aqueous [Bi(C6H5N3)(OH)(H2O)6]²⁺ ion, distorted dodecahedral, singlet, ligand bound by 1 ring N, protonated at ring N; ligand, in any protonation state: benzotriazole
functional: ωB97M-V/SMD//B3LYP-D4 with no outer waters
intrinsic atomic orbital charge on Bi: 1.77 e
intrinsic atomic orbital charge on the benzotriazole ligand: 0.14 e
mean intrinsic atomic orbital charge per water ligand: 0.11 e
intrinsic atomic orbital charge on the hydroxide ligand: -0.57 e
intrinsic atomic orbital charge on the most positive H: 0.432 e